Computed values

Boltzmann equation in the hybrid HSE06 predicts that CuAu-ordered GaAlAs2 (temperature: 300) has an average κ_L at 300 K (HSE06, BTE) of 43.51 W m-1 K-1, a smallest principal value of the HSE06 BTE lattice thermal conductivity tensor at 300 K of 39.26 W m-1 K-1, a lattice thermal conductivity anisotropy ratio κ_max/κ_min at 300 K (BTE, HSE06) of 1.16, an average fractional linewidth Γ/ω at T = 300 K from the HSE06 phonon BTE of 0.33 % and a wave-like tunneling fraction of κ_L at 300 K from the Boltzmann transport equation with HSE06 of 0.07 %. In experiments on Al0.5Ga0.5As (alloy, F-43m), the thermal conductivity is 11 W/(m K) (alloy).